Computed values

At the HSE06 level, AlY3O6 [No. 36] shows a least vertical distance from the electrons' band to the next, near its edge, in HSE06, up to 5 eV of 0.43 eV. At the HSE06 level, low-pressure Mg3BN3 shows a least vertical distance from the electrons' band to the next, near its edge, in HSE06, up to 5 eV of 0.32 eV. At the HSE06 level, Cu2CaO4 [No. 88] shows a least vertical distance from the electrons' band to the next, near its edge, in HSE06, up to 5 eV of 0.80 eV. At the HSE06 level, AuBaO2 [No. 12] shows a least vertical distance from the electrons' band to the next, near its edge, in HSE06, up to 5 eV of 1.10 eV. At the HSE06 level, SnTi3O8 [No. 71] shows a least vertical distance from the electrons' band to the next, near its edge, in HSE06, up to 5 eV of 0.19 eV. According to HSE06, pyrochlore Ti2Y2O7 has a least vertical distance from the electrons' band to the next, near its edge, in HSE06, up to 5 eV of 0.00 eV. According to HSE06, MgZrO3 [R-3] has a least vertical distance from the electrons' band to the next, near its edge, in HSE06, up to 5 eV of 0.22 eV. At the HSE06 level, Y2Ge2O7 [No. 92] (carriers: electrons) shows a least vertical distance from the electrons' band to the next, near its edge, in HSE06, up to 5 eV of 1.10 eV. At the HSE06 level, Sr2Ta2O7 [Cmcm] shows a least vertical distance from the electrons' band to the next, near its edge, in HSE06, up to 5 eV of 0.24 eV. At the HSE06 level, Ga3BN4 [No. 8] shows a least vertical distance from the electrons' band to the next, near its edge, in HSE06, up to 5 eV of 1.38 eV. At the HSE06 level, In2O3 [Pnma] shows a least vertical distance from the electrons' band to the next, near its edge, in HSE06, up to 5 eV of 1.84 eV. According to HSE06, Be2GeSiN4 [I-4] has a least vertical distance from the electrons' band to the next, near its edge, in HSE06, up to 5 eV of 0.02 eV. According to HSE06, MgSb2O6 [P42/mnm] has a least vertical distance from the electrons' band to the next, near its edge, in HSE06, up to 5 eV of 2.10 eV. According to HSE06, double perovskite TiMgNd2O6 (remark: without spin-orbit coupling) has a least vertical distance from the electrons' band to the next, near its edge, in HSE06, up to 5 eV of 0.03 eV. According to HSE06, GaNdBaO4 [No. 19] (remark: without spin-orbit coupling) has a least vertical distance from the electrons' band to the next, near its edge, in HSE06, up to 5 eV of 0.02 eV. At the HSE06 level, Ba2In2O5 [Ima2] shows a least vertical distance from the electrons' band to the next, near its edge, in HSE06, up to 5 eV of 2.47 eV.